tetragonal NiRhAgCu₃ [I4/mmm, no. 139] was studied in HSE06 (remark: doubtful: it includes the strain energy of another functional's geometry), where its ΔE_mix vs. P4/mmm Rh₂AgCu₃ and P4/mmm Ni₂AgCu₃ equals -75.76 meV atom⁻¹.